crystal  system  theory  remark  initial-state part of the Hf 4f7/2 shift (relative to Hf bonded to 4 Cl in gaseous HfCl4) [eV]
SiO2(101) (α-cristobalite, single SiOH: 4.9 nm⁻²)  Hf atom (in C6H20HfN3O3Zr; bonded to 3 O, and to 2 O of the surface) of the adsorbed product of the step Hf-O-H* + Zr(NMe2)4 → Hf-O-Zr(NMe2)3* + HNMe2 (earlier: HfCl4 binds at O-H and loses Cl as HCl, then H2O replaces the grafted group's Cl with OH, releasing HCl (three times)), coverage = 0.61/nm2  r²SCAN ΔSCF on r²SCAN+rVV10 geometries  not checked against measurements; the product may have lower forms; less sure for a transition metal in a compound  -1.42